| formula | symmetry | method | calculated bandgap [eV] |
|---|---|---|---|
| NbP4 | P4/mmm, no. 123 | HSE06 hybrid DFT | 0.0 |